DFT results

When AlTi$_2$N (P6$_3$/mmc) is calculated with PBEsol, the a is 2.965 angstrom, the unit cell dimension c is 13.52 angstrom, the density is 4.411 g/cm^3, the mean nearest-neighbour distance is 2.250 angstrom and the minimum distance between any two atoms is 2.062 angstrom. When AlTi2N (P63/mmc) is measured, a = 2.98, c = 13.61 Å (MAX phase) and the density is 4.31 g/cm³ (ceramic).
When Hf3ZrSe4Te4 (Cm) is calculated with PBE+D3(BJ), the V/N is 26.6 Å^3/atom.
When the (001) face of B1 lead sulfide (18.0 Å film) is calculated with LDA (remark: doubtful: it includes the strain energy of another functional's geometry), the surface energy γ is 0.30 J/m².
We ran LDA on the (111) face of Au$_3$Cr (Pm$\bar{3}$m) (9.3 Å film) and found that its spin polarization near the Fermi level is 43.26 % and its maximum spin magnetic moment on a single atom is 3.705 Bohr magnetons.
We ran PBE on the (100) face of Ga$_3$P$_2$As (I$\bar{4}$m2) (7.7 Å film) (remark: doubtful: it includes the strain energy of another functional's geometry) and found that its surface energy γ is 0.65 J/m².
We ran PBEsol on the (010) face of HfSnS$_3$ (Pnma) (3.7 Å film) and found that its mean nearest-neighbour distance is 2.414 angstrom, its separation of the film's two opposite outermost atomic planes is 2.925 angstrom and its minimum distance between any two atoms is 2.357 angstrom.
We ran PBEsol on Bi$_{Cd}$ in CdCu$_2$SiSe$_4$ (I$\bar{4}$) (1 in 4) and found that its energy of substitution is 2.23 eV.
We ran SevenNet-l3i5 (machine-learned potential) on Sn$_2$ZrSiO$_8$ (Cm) and found that its V/N is 27.3 Å^3/atom.